| Formula | Space group | Case | measured | Functional | Remark | Result |
|---|---|---|---|---|---|---|
| LiNbRhTl | #216 | - | - | DFT-HSE06 | - | ΔE_f -0.30 eV/atom |
| cubic In2O3 | - | (001) plane strained biaxially by +2.4% | unstrained In2O3 (cubic, Ia-3): band gap 2.8 eV (direct) | GW (G₀W₀@r2SCAN) | - | calculated E_g 1.72 eV |
| B2AsN | P-4m2 | +1% biaxial strain in the (001) plane | - | SG4 | without LO-TO splitting | maximum zone-center phonon frequency (no LO-TO splitting) 824 cm^-1 |
| BaCaPt2N2 | #115 | - | - | DFT-HSE06 | - | calculated E_g 0.00 eV |